DFT results

crystal & space group & functional & volume [Å³/atom] \\
\hline
Ag$_{14}$ZnSi & Amm2, no. 38 & r²SCAN & 16.9 \\